r²SCAN predicts that Sr₄PdTi₃O₁₂ in P1̄ has a static dielectric constant of 238.0.

r2SCAN and r2SCAN+rVV10 predicts that BaMgSbF in P4/nmm has a static dielectric constant of 13.6.

r2SCAN and r2SCAN+rVV10 predicts that PbSb₂Te₄ in R3̄m has a static dielectric constant of 156.0.

r²SCAN gives Rb4Mg3H10 in Cmce a static dielectric constant of 8.3.

r²SCAN predicts that Sr₅(BO₃)₃Br in C222₁ has a static dielectric constant of 10.4.

r²SCAN predicts that beta-BBO (barium borate) has a static dielectric constant of 7.6. Measurements on BaB2O4 (R3c) find a static permittivity of 6.7 (β, single crystal, in the basal plane, unclamped).

r2SCAN+rVV10 and HSE06 predicts that BaN in C2/m has a static dielectric constant of 22.5.

r2SCAN+U and HSE06 predicts that Ba₃Mo₂O₂(PO₄)₄ in P1̄ has a static dielectric constant of 10.9.

r²SCAN gives La₃CuO₂S₃ in Pnma a static dielectric constant of 21.3.

r2SCAN and PBEsol predicts that Gd₄Al₄O₁₁ in Pm has a static dielectric constant of 24.6.

r²SCAN gives K₂Cu₂GeS₄ in P2/c a static dielectric constant of 10.9.

r²SCAN gives LaZn₃P₃ in P6₃/m (remark: has imaginary modes) a static dielectric constant of 20.3.

r2SCAN and r2SCAN+rVV10 gives BaAg₂SiTe₃Se in Cm a static dielectric constant of 12.2.

r²SCAN predicts that potassium aluminum tetrafluoride (KAlF₄) in P2₁/m has a static dielectric constant of 4.9.

r²SCAN gives Ga₂Al₂GeO₈ in C2/m a static dielectric constant of 9.0.

r²SCAN predicts that barium metagermanate (BaGeO₃) in P6̄2m has a static dielectric constant of 8.9.

r²SCAN predicts that MgZn₃O₄ in Pmn2₁ has a static dielectric constant of 7.9.

r2SCAN and r2SCAN+rVV10 predicts that Sr₂MgBiSb in Cmc2₁ has a static dielectric constant of 14.7.

r²SCAN gives Y₃AuO₆ in P1̄ a static dielectric constant of 14.6.

r²SCAN predicts that SrZn₂F₆ in P3̄1m has a static dielectric constant of 7.4.

r2SCAN and r2SCAN+rVV10 predicts that KZnAs in P-6m2 has a static dielectric constant of 11.5.

r²SCAN gives Sr₃CaSn₄O₁₂ in Pm a static dielectric constant of 16.1.

r2SCAN and r2SCAN+rVV10 predicts that Ba₃In₂P₄ in C2/c has a static dielectric constant of 18.2.

r2SCAN and HSE06 gives Ba₂CuF₆ in Cmce a static dielectric constant of 10.9.